Simulation summary

compound	system	functional	remark	result
amorphous mixed oxide of indium, gallium and zinc in the atomic proportions 1:4:1	O atom (bonded to 3 In and 1 Ga at 2.00 to 2.30 Å), defect-free, melt-quenched sample 8	r²SCAN with semicore states	such values missed their lab check; a learned potential made the glass	quadrupole coupling C_Q of ¹⁷O 3.30 MHz
amorphous indium-zinc oxide (5:1 In:Zn)	O atom (bonded to 3 In; 3.75 Å from the defect) at interstitial H (charge -1; as H on metal; nearest metals In at 1.8 Å, In at 2.1 Å, In at 2.8 Å, In at 3.1 Å and In at 3.2 Å)	HSE06 on r²SCAN geometries	such values missed their lab check; a learned potential made the glass; usually not the lowest form at this charge	quadrupole coupling C_Q of ¹⁷O 5.18 MHz
amorphous indium-gallium oxide (1:2 In:Ga)	O atom (bonded to 2 In and 1 Ga; 2.91 Å from the defect) at an O vacancy holding two H (charge +2; as one H on metal and a hydroxyl; the missing O was bonded to 2 In and 1 Ga; nearest metals Ga at 1.9 Å, In at 2.7 Å, Ga at 3.0 Å, Ga at 3.2 Å and In at 3.4 Å)	HSE06 on r²SCAN geometries	such values missed their lab check; a learned potential made the glass	quadrupole coupling C_Q of ¹⁷O 6.17 MHz
amorphous Ga-Zn oxide (Ga:Zn = 5:1)	O atom (bonded to 3 Ga; 3.54 Å from the defect) at an O vacancy holding two H (charge 0; as two H on metals; the missing O was bonded to 3 Ga; nearest metals Ga at 1.7 Å, Ga at 1.9 Å, Ga at 2.3 Å, Ga at 3.3 Å and Ga at 3.4 Å)	HSE06 on r²SCAN geometries	such values missed their lab check; a learned potential made the glass	quadrupole coupling C_Q of ¹⁷O 4.67 MHz
amorphous indium-gallium oxide (1:1 In:Ga)	O atom (bonded to 2 In and 1 Ga; to 3 In and 1 Ga without the defect; 3.85 Å from the defect) at interstitial H (charge -1; as H on metal; nearest metals Ga at 1.6 Å, In at 2.0 Å, Ga at 2.7 Å, In at 2.7 Å and Ga at 3.3 Å)	LAK on r²SCAN geometries	such values missed their lab check; a learned potential made the glass; usually not the lowest form at this charge	quadrupole coupling C_Q of ¹⁷O 4.34 MHz
amorphous indium-gallium oxide (1:5 In:Ga)	O atom (bonded to 2 In and 1 Ga; to 1 In and 2 Ga without the defect; 2.80 Å from the defect) at an O vacancy holding one H (charge +1; as H on metal; the missing O was bonded to 1 In and 2 Ga; nearest metals Ga at 1.6 Å, In at 2.3 Å, Ga at 2.7 Å, Ga at 2.9 Å and Ga at 3.2 Å)	LAK on r²SCAN geometries	such values missed their lab check; a learned potential made the glass; includes a lasting rearrangement of the glass	quadrupole coupling C_Q of ¹⁷O 4.38 MHz
amorphous mixed oxide of indium, gallium and zinc in the atomic proportions 2:3:1	O atom (bonded to 1 In and 2 Ga; 2.75 Å from the defect) at an O vacancy (charge +2; the missing O was bonded to 2 In and 2 Ga; nearest metals Ga at 2.4 Å, In at 2.5 Å, Ga at 2.6 Å, In at 2.9 Å and In at 3.6 Å)	LAK on r²SCAN geometries	such values missed their lab check; a learned potential made the glass	quadrupole coupling C_Q of ¹⁷O 3.68 MHz
amorphous indium-zinc oxide (2:1 In:Zn)	O atom (bonded to 2 In and 2 Zn; 2.55 Å from the defect) at an O vacancy (charge 0; the missing O was bonded to 4 In; nearest metals In at 1.4 Å, In at 2.0 Å, In at 2.4 Å, In at 2.8 Å and Zn at 3.7 Å)	r2SCAN	such values missed their lab check; a learned potential made the glass	quadrupole coupling C_Q of ¹⁷O 2.77 MHz; field-gradient asymmetry η 0.24
amorphous indium-zinc oxide (1:2 In:Zn)	O atom (bonded to 2 In and 2 Zn; 2.99 Å from the defect) at interstitial H (charge -1; as a hydroxyl; nearest metals Zn at 2.5 Å, In at 2.8 Å, Zn at 2.9 Å, Zn at 3.1 Å and In at 3.1 Å)	r2SCAN	such values missed their lab check; a learned potential made the glass; it may ionize in a larger cell; metals trap two of the electrons, and in HSE06 such forms are almost never as stable as charge +1	quadrupole coupling C_Q of ¹⁷O -3.80 MHz; field-gradient asymmetry η 0.68
non-crystalline InGaZnO4 formed by cooling at 3 kelvin per picosecond	O atom (bonded to 2 Ga and 1 Zn; 3.47 Å from the defect) at an O vacancy holding two H (charge +2; as one H on metal and a hydroxyl; the missing O was bonded to 2 In and 2 Zn; nearest metals In at 2.1 Å, In at 2.1 Å, Zn at 2.2 Å, Zn at 2.5 Å and Ga at 3.4 Å)	r2SCAN	such values missed their lab check; a learned potential made the glass	quadrupole coupling C_Q of ¹⁷O 4.82 MHz; field-gradient asymmetry η 0.22
amorphous gallium-zinc oxide (2:1 Ga:Zn)	O atom (bonded to 2 Ga and 1 Zn; 2.77 Å from the defect) at an O vacancy holding one H (charge +1; as H on metal; the missing O was bonded to 2 Ga and 1 Zn; nearest metals Zn at 1.7 Å, Ga at 1.8 Å, Ga at 3.1 Å, Ga at 3.3 Å and Ga at 3.3 Å)	LAK on r²SCAN geometries	such values missed their lab check; a learned potential made the glass	quadrupole coupling C_Q of ¹⁷O 5.44 MHz
amorphous mixed oxide of indium, gallium and zinc in the atomic proportions 2:1:3	O atom (bonded to 2 In and 2 Zn; 2.18 Å from the defect) at interstitial H (charge -1; as a hydroxyl; nearest metals Zn at 2.5 Å, In at 2.5 Å, Zn at 2.5 Å, Zn at 2.6 Å and In at 2.7 Å)	HSE06 on r²SCAN geometries	such values missed their lab check; a learned potential made the glass; it may ionize in a larger cell; metals trap two of the electrons, and in HSE06 such forms are almost never as stable as charge +1	quadrupole coupling C_Q of ¹⁷O 1.77 MHz